hexagonal ordered GaSe₀.₅S₀.₅ (space group P-6m2) was studied in GW (G₀W₀@PBEsol), where its calculated direct gap Eg,dir equals 1.931 eV. monoclinic ordered Mg₀.₅Zn₀.₅O (space group Cm) was studied in r2SCAN+D4 (remark: doubtful: it includes the strain energy of another functional's geometry), where its formation energy equals -2.33 eV per atom. rhombohedral ScInZn₃O₆ (space group R3m) (on the lattice of Zn3InAlO6) was studied in DFT (PBEsol), where its orientationally averaged effective hole mass (harmonic average) equals 1.232 mₑ. Within DFT-LDA, orthorhombic Zr₂HfSn₃O₉ (space group Cmmm) (remark: doubtful) is found to have an orientationally averaged effective hole mass (harmonic average) of 0.394 mₑ. Zr5C3Si2 (space group R-3m) was studied in PET-OMat-S (machine-learned potential), where its C44 equals 107.8 GPa. Within DFT (r2SCAN), PbZn2PSb (space group P4mm) (at 4 GPa) is found to have a lattice constant a of 3.923 Å, a unit cell dimension c of 7.639 Å, a crystal density of 6.930 g/cm³, an average nearest-neighbor distance of 2.639 Å, a shortest bond length from P to its first coordination sphere of 2.500 Å and a longest P–X distance (X = first-shell neighbor) of 2.500 Å. Within DFT (PBE), cubic Co₂ScLu₃ (space group Fd-3m) is found to have a largest on-site spin moment of 0.000 Bohr magnetons. Within DFT (PBE), monoclinic ordered Zn₀.₅Cd₀.₅S₀.₅Se₀.₅ (space group Pm) (+2% uniaxial strain along [010], other dimensions held) is found to have an orientationally averaged effective hole mass (harmonic average) of 0.241 mₑ, an E_strain of 2.302 meV/atom and a longitudinal stress in uniaxial tension (+) or compression (−) of 1.704 GPa.